DFT (PBEsol) gives AlNb4Mo5 (space group P4/mmm) a density of states within about 0.2 eV of the Fermi level of 0.939 states/eV per atom.

DFT (PBEsol) gives N2 Te1 Zr2 (space group P-3m1, no. 164) a density of states within about 0.2 eV of the Fermi level of 0.138 states/eV per atom.